Computed values

BiO$_3$Ru in No. 161, +2.4% strain along [0001], no Poisson relaxation
functional: MACE-MPA-0 (machine-learned potential)
ΔE vs. the undeformed cell: 2.630 meV/atom
axial stress under uniaxial loading (tensile positive): 2.732 GPa